AlLaSi (No. 109), neutral antisite Al on the La sublattice, 30-atom cell; r2SCAN; average outward displacement of the defect's nearest neighbors: -0.264 Å; max. displacement of host atoms: 1.615 Å
GeTiO4 (Cmmm), neutral Ti vacancy, 24-atom cell; PBEsol; average outward displacement of the defect's nearest neighbors: 0.114 Å; max. displacement of host atoms: 0.181 Å
ordered Si1.5Ge1.5N4 (No. 6), neutral Si-site vacancy (site 2 of 3), 28-atom cell; PBE; average outward displacement of the defect's nearest neighbors: 0.077 Å; max. displacement of host atoms: 0.198 Å
C3Ta2Zr (No. 164), neutral C-site vacancy (next to 3 Ta and 3 Zr), 24-atom cell; PBE; average outward displacement of the defect's nearest neighbors: 0.061 Å; max. displacement of host atoms: 0.078 Å